DFT results

According to r2SCAN, Ca2IrO4 (space group #65) has an abs(m_spin) on Ir (SOC) of 0.43 μ_B.
At the r2SCAN+rVV10 level, Rb4Ce3UTe8 (space group #166) shows an abs(m_spin) on Ce (SOC) of 1.06 μ_B, an abs(m_spin) on U (SOC) of 2.59 μ_B and a net μ_spin (SOC) of 5.85 μB per formula unit.
At the r2SCAN+U level, CaNiSnO(PO4)2 (space group #62) shows an abs(m_spin) on Ni (SOC) of 1.73 μ_B.
At the r2SCAN level, Ni3Ir (space group #139) shows an abs(m_spin) on Ir (SOC) of 0.69 μ_B and a net μ_spin (SOC) of 2.87 μB per formula unit.
According to r2SCAN+rVV10, Na4Y3UTe8 (space group #166) has an abs(m_spin) on U (SOC) of 2.65 μ_B.
At the r2SCAN+rVV10 level, NiAu2(CN)8·8H2O (space group #2) shows an abs(m_spin) on Ni (SOC) of 1.69 μ_B and a net μ_spin (SOC) of 2.00 μB per formula unit.
At the r2SCAN level, MgHfCo2 (space group #225) shows an abs(m_spin) on Co (SOC) of 1.20 μ_B.
At the r2SCAN level, Ti4CoSn (space group P4/mcc) shows an abs(m_spin) on Ti (SOC) of 0.38 μ_B.
At the r2SCAN level, UMn2 (space group #227) shows an abs(m_spin) on U (SOC) of 2.36 μ_B, an abs(m_spin) on Mn (SOC) of 2.97 μ_B and a net μ_spin (SOC) of 2.98 μB per formula unit.
According to r2SCAN, ZrHg (space group P4/mmm) has an abs(m_spin) on Zr (SOC) of 0.50 μ_B.
According to r2SCAN, Fe6IrSi (space group P4/mmm) has an abs(m_spin) on Ir (SOC) of 0.87 μ_B and a net μ_spin (SOC) of 16.57 μB per formula unit.
At the r2SCAN level, Ca2UH8 (space group #71) shows an abs(m_spin) on U (SOC) of 1.51 μ_B.
At the r2SCAN level, Ta6FeSn2 (space group #189) shows an abs(m_spin) on Fe (SOC) of 0.69 μ_B.
At the r2SCAN+rVV10 level, Cs2AgPuCl6 (space group #225) shows an abs(m_spin) on Pu (SOC) of 4.51 μ_B and a net μ_spin (SOC) of 4.84 μB per formula unit.
According to r2SCAN, CoRh2Pt (space group #119) has an abs(m_spin) on Co (SOC) of 2.23 μ_B, an abs(m_spin) on Pt (SOC) of 0.22 μ_B and a net μ_spin (SOC) of 2.93 μB per formula unit.
At the r2SCAN level, HfFeRuGa (space group #119) shows an abs(m_spin) on Fe (SOC) of 2.00 μ_B.
At the r2SCAN level, Rb2La2PuO6 (space group #12) shows an abs(m_spin) on Pu (SOC) of 3.37 μ_B and a net μ_spin (SOC) of 3.86 μB per formula unit.
According to r2SCAN+rVV10, PdRe2O8 (space group #147) has an abs(m_spin) on Pd (SOC) of 1.28 μ_B and a net μ_spin (SOC) of 1.99 μB per formula unit.
At the r2SCAN+rVV10 level, Tl4PaS4 (space group #12) shows an abs(m_spin) on Pa (SOC) of 0.78 μ_B.
At the r2SCAN+rVV10 level, Na3Ce3SnS8 (space group #166) shows an abs(m_spin) on Ce (SOC) of 0.89 μ_B.
At the r2SCAN+rVV10 level, K2Sc2NpSe6 (space group C2/m) shows an abs(m_spin) on Np (SOC) of 2.87 μ_B.
At the r2SCAN+rVV10 level, Na3BiPu2Se6 (space group #12) shows an abs(m_spin) on Pu (SOC) of 4.65 μ_B.
At the r2SCAN level, NpAuGa (space group P63/mmc) shows an abs(m_spin) on Np (SOC) of 3.65 μ_B.
At the r2SCAN+rVV10 level, NpHCl6 (space group #2) shows an abs(m_spin) on Np (SOC) of 2.00 μ_B.